Calculated properties

compound & space group & system & method & remark & workfunction [eV] \\
\hline
Fe2NiGa & F-43m & (110) surface, 6.0 Å film & DFT (r2SCAN) & - & 4.81 \\
Ni$_{3}$Sr$_{2}$ & - & film, in (100) orientation,, ~8 Å thick, outermost Sr replaced by Ca & HISS & doubtful: the cells may be in different spin or electronic states, so their differences needn't come from the stated change & 2.89 \\
Au$_{6}$PdMg$_{2}$ & C2/m, No. 12 & (010)-oriented surface, t$_{film}$ = 3.9 Å & rev-vdW-DF2 & - & 4.97 \\
TaV2Mn3 & P4/mmm & (110) surface, 8.2 Å film & DFT (r2SCAN) & doubtful & 4.69 \\
GaZnRhIr & F$\bar{4}$3m, No. 216 & (110)-oriented surface, t$_{film}$ = 8.5 Å & DFT (LDA) & - & 5.15 \\
WReS4 & Pmmn & sheet, 3 layers & hybrid DFT (HSE06) & - & 4.32 \\
Y$_{3}$PS$_{2}$ & P$\bar{3}$m1, No. 164 & (11$\bar{2}$0)-oriented surface, t$_{film}$ = 5.8 Å & DFT (r2SCAN) & - & 2.74 \\
In$_{4}$Rh$_{3}$ & R$\bar{3}$m, No. 166 & (0001)-oriented surface, t$_{film}$ = 7.2 Å & MVS & - & 4.07 \\
La3Ni2Ge2 & Immm & (100) surface, 10.6 Å film & DFT (LDA) & - & 3.30 \\
W$_{8}$V & I4/mmm, No. 139 & (110)-oriented surface, t$_{film}$ = 19.9 Å & DFT-PBEsol & - & 4.87 \\
Zr3PtPd2Al3 & P-62m & (10-10) surface, 17.9 Å film & r2SCAN+SOC & - & 3.59 \\
Sr2Pd2Ag & P4/mbm & (100) surface, 14.8 Å film & DFT (r2SCAN) & - & 2.32 \\
Sc$_{3}$Se$_{2}$S & Immm, No. 71 & (100)-oriented surface, t$_{film}$ = 9.4 Å & DFT-PBEsol & - & 3.18 \\
Sn$_{2}$Ti & Fddd, No. 70 & (010)-oriented surface, t$_{film}$ = 7.3 Å & HSEsol & - & 4.18 \\
CuNi$_{2}$Co$_{2}$ & - & film, in (10$\bar{1}$0) orientation,, thickness t ≈ 8 Å (ordered-cell indices) & HSE12s & doubtful & 3.82 \\
Zn$_{2}$PdNb & - & film, in (110) orientation,, thickness: approx. 8 Å, indexing: ordered cell, substitution: Ta for outermost Nb & hybrid DFT (HSE06) & - & 4.37 \\